According to HSE06 ΔSCF on r2SCAN+rVV10 geometries, an Al atom (bonded to 3 C, and to N of the surface) of intact adsorbed AlEt3 on AlN(0001), with NH2 on three in four of the top Al atoms and NH3 on the rest (coverage 1.00 per nm²) (remark: its lab check passed, but had no case like this; the slab has an unscreened polarization field; the slab's own field lowers the top's lines by roughly 0.55 eV against the substrate's) has an EB(Al 2p3/2) − EB(substrate Al 2p3/2) of -1.29 eV.